DFT results

Ag3LaGa2O6 (C2/m), +1% uniaxial strain along [100] / LDA / computed smallest direct gap: 1.019 eV